Calculated properties

- hexagonal germania, defect pair of Al incorporated on the Ge sublattice and N incorporated on the O sublattice (AlGe–NO), charge +1, spin 1/2, about C1 symmetry, nucleus: Ge with 3 O at 1.72 to 1.77 Å and 1 N at 1.92 Å, 1.92 Å from the atom with the most spin: HSE (remark: the isotropic part lacks core polarization) principal HFCC A(⁷³Ge), smallest in magnitude 9.11 MHz, germanium-73 hyperfine tensor eigenvalue with the middle absolute value 10.3 MHz, principal ⁷³Ge HFCC of greatest magnitude 11.6 MHz
- diamond-cubic germanium (No. 227), Cr at a substitutional site (CrGe), at the measured lattice, charge 0, spin 1, about Td symmetry, nucleus: Ge with 4 Ge at 2.45 Å, 6.21 Å from the atom with the most spin, mean of 12 alike: HSE (remark: may be spin-contaminated; the isotropic part lacks core polarization) principal HFCC A(⁷³Ge), smallest in magnitude 1.51 MHz, germanium-73 hyperfine tensor eigenvalue with the middle absolute value 1.58 MHz, principal ⁷³Ge HFCC of greatest magnitude 3.29 MHz